Calculated properties

1. ordered Hf₀.₅Zr₀.₅O₂ [P2₁, #4], N-on-O substitution, ordered alloy, Wyckoff position 2a, neighbors: 2 Zr + 1 Hf + 1 O, mean distance 2.21 Å: r²SCAN shortest N–O separation, defect charge +5 1.29 angstrom, N displacement from the ideal lattice site, charge state +5 1.88 angstrom, shortest N–O separation, defect charge +4 1.34 angstrom, N displacement from the ideal lattice site, charge state +4 1.58 angstrom
2. monoclinic HfO2 [P21/c], N on O's site, on the 4e site with 3 Hf + 1 O neighbours at a mean 2.19 Å: HSE shortest N–O separation, defect charge +2 1.39 angstrom, N displacement from the ideal lattice site, charge state +2 0.66 angstrom, shortest N–O separation, defect charge +1 1.50 angstrom, N displacement from the ideal lattice site, charge state +1 0.55 angstrom, shortest N–Hf separation, defect charge 0 2.11 angstrom, N displacement from the ideal lattice site, charge state 0 0.04 angstrom
3. tetragonal ZrO₂, N at an interstitial site: HSE (remark: this charge state isn't settled) shortest N–O separation, defect charge +3 1.22 angstrom, shortest N–O separation, defect charge +1 1.42 angstrom, shortest N–O separation, defect charge -1 1.46 angstrom
4. ferroelectric LiTaO3 [R3c], interstitial N: DD-RSH-CAM shortest N–O separation, defect charge +3 1.23 angstrom, shortest N–O separation, defect charge +2 1.33 angstrom, shortest N–O separation, defect charge 0 1.30 angstrom, shortest N–O separation, defect charge -1 1.46 angstrom, shortest N–Ta separation, defect charge -3 2.05 angstrom
5. MgAl₂O₄ spinel [Fd3̄m, #227], N-on-O substitution: r²SCAN shortest N–O separation, defect charge +4 1.34 angstrom, N displacement from the ideal lattice site, charge state +4 1.51 angstrom, shortest N–O separation, defect charge +2 1.46 angstrom, N displacement from the ideal lattice site, charge state +2 0.89 angstrom, shortest N–Mg separation, defect charge +1 2.02 angstrom, N displacement from the ideal lattice site, charge state +1 0.20 angstrom